transition-state theory with Eckart tunneling on PW6B95-D3(BJ)//ωB97X-D3(BJ) predicts that SiH2Cl2 + SiF2 → SiHCl2SiHF2 (insertion, gas phase) (remark: the same calculation in ωB97M-V missed its lab check on rates; may be far slower at low pressure) has a log10 of the rate constant in cm³ molecule⁻¹ s⁻¹ (100 °C, high-pressure limit) of -28.7, a log10 of the rate constant in cm³ molecule⁻¹ s⁻¹ (200 °C, high-pressure limit) of -25.6, a log10 of the rate constant in cm³ molecule⁻¹ s⁻¹ (300 °C, high-pressure limit) of -23.6 and a log10 of the rate constant in cm³ molecule⁻¹ s⁻¹ (400 °C, high-pressure limit) of -22.2.

r2SCAN meta-GGA gives hexagonal close-packed magnesium (r2SCAN lattice parameters and atomic positions) a mean Fermi velocity of 11.6 ×10⁵ m/s.

HSE06 hybrid DFT gives aluminum and scandium co-doped monoclinic HfO2 (P21/c) on 6.25% and 6.25% of cation sites respectively, with 3.12% of O sites vacant for charge compensation (relaxed lattice parameters and positions (zero stress), one Hf28Al2Sc2O62 SQS, no configurational averaging) (remark: not checked against measurements) a shortest edge of the pseudocubic cell of 5.131 Å, a middle edge of the pseudocubic cell of 5.138 Å and a longest edge of the pseudocubic cell of 5.273 Å.

ωB97M-V//ωB97X-D3(BJ) predicts that the gas-phase ion-pair formation e⁻ + HfCl3(NMe2) → HfCl2(NMe2)⁺ + Cl⁻ + e⁻ (remark: not checked against measurements) has a thermochemical threshold energy at 0 K of 8.53 eV.

PBEsol ΔSCF on r²SCAN+rVV10 geometries gives a Cl atom (bonded to Ti of the surface; one of 2 alike) of reacted Cl2 (split into 2 × Cl (on Ti)) on clean TiN(100) (coverage = 0.86/nm2) (remark: not checked against measurements; other products may be lower) a core-level Cl 2p3/2 binding-energy shift (relative to Cl bonded to Cl in gaseous Cl2, after adding the adsorbate-free surface's work function) of -7.05 eV.

DFT (PBEsol) gives perovskite SrTiO3 with 3 Ba for Sr in 4 formula units (lowest arrangement found, (001) film clamped to the lattice of SrMoO3, space group Pm, pseudocubic axes a ≤ b, single domain at 0 K and fixed strain) (remark: the same calculation in r2SCAN+rVV10 missed its lab check; functionals disagree over twofold along one direction; for one orientation of the dopants; the cell is polar, so this may be a frozen ferroelectric's response; omits the quantum motion that keeps real SrTiO3 non-polar) a mean static permittivity of 90.0, a static permittivity normal to the film of 54.8, a static permittivity along a of 108, a static permittivity along b of 108 and a static permittivity along c of 54.7.

G0W0 from r²SCAN + r²SCAN relaxation energies gives Ti on C's site in C (Fd-3m) (remark: less sure for a partly filled d or f shell; the host's gap may be too narrow; not converged with the cell's size; not checked against measurements) a transition level above valence band (+1/0) of 0.31 eV and a transition level above valence band (0/-1) of 4.55 eV.

HSE06 (partly with r²SCAN force constants) + T-matrix and Boltzmann transport gives tungsten on the silicon site in zinc blende GeSi (ordered structure, neutral charge state, 2 unpaired electrons, defect concentration 1×10²⁰ cm⁻³) (remark: the same calculation in r2SCAN missed its lab check; leaves out scattering by the defect's spin or reorientation; from a small supercell, whose images affect the defect strongly; the real, disordered material conducts heat much less well) a mean phonon-defect scattering rate from the mass change alone (0.5 THz) of 0.047 ns⁻¹, a mean phonon-defect scattering rate from the mass change alone (1 THz) of 1.0 ns⁻¹, a mean phonon-defect scattering rate from the mass change alone (1.5 THz) of 10 ns⁻¹, a mean phonon-defect scattering rate from the mass change alone (2 THz) of 140 ns⁻¹, a mean phonon-defect scattering rate from the mass change alone (3 THz) of 56 ns⁻¹ and a mean phonon-defect scattering rate from the mass change alone (4 THz) of 37 ns⁻¹.

ωB97M-V//ωB97X-D3(BJ) predicts that the gas-phase dissociative ionization e⁻ + Ta(O)Me3 → Ta(O)Me2⁺ + CH3 + 2 e⁻ (remark: not checked against measurements) has a thermochemical threshold energy at 0 K of 10.86 eV.

r²SCAN+rVV10 predicts that 3-hexyne adsorbed on bare Co(0001) (intact molecule, surface coverage 0.68 nm^-2) has a shortest bond from adsorbate C to surface Co of 2.03 Å and a largest change in C-C bond length on adsorption of 0.182 Å.

DFT (PBEsol) gives the band of the rock of CH2 bonded to C and N (mixed with the rock of CH3 bonded to C; the higher in wavenumber of 2 such; one mode per cell) at the reacting site after the step N-H* + Hf(NEtMe)4 → N-Hf(NEtMe)3* + HNEtMe on NH2/NH-terminated β-Si3N4(0001) (6.0 NH2 nm⁻², 6.0 NH nm⁻²) (1.5 nm² supercell) (remark: not checked against measurements; the product may have lower forms) an infrared intensity (per cell, field normal to the surface) of 0.5 km/mol.

B3LYP-D4/C-PCM gives the rupture of the Hf–O linkage of Hf(OH)3–OSi(OH)3 (a molecular model of hafnium silicate) on reaction with HCl in water (extra explicit H2O: 3, etchant: 1 mol/L, preassociated, pathway: metal binds incoming ligand first) (remark: this method missed its lab check; rough, as its top isn't a saddle; the metal has fewer neighbors than in many solids, so may react far more easily than its film; the metal may hold too few waters; ωB97M-V's barriers on metals are below measured ones; forms with a further bridge, which can be much lower, were left out) a Gibbs energy rise at 25 °C (between the two points that set ωB97M-V's barrier) of 61.1 kJ/mol.